Simulation summary

Formula & Symmetry & System & Theory & Remark & Result \\
\hline
barium strontium hafnium oxide (BaSrHf2O6) & P4/mmm & - & DFT-PBEsol & - & elastic Debye temperature θD 498.3 K \\
Mg2Hg2TeSe3 & R3m & - & PET-OMat-S (machine-learned potential) & without LO-TO splitting & highest-frequency Γ mode without LO–TO splitting 295 1/cm \\
tungsten molybdenum oxide (WMo3O12) & Pm & (001) biaxial strain, ε = +0.5% & rVV10 & - & cell volume per atom 12.9 Å³ per atom \\
Al2PAs & R3m & +1.5% biaxial strain in the (11-20) plane & GFN1-xTB (tight binding) & - & elastic strain energy 3.947 meV/atom; avg. in-plane stress (+ = tension) 1.938 GPa \\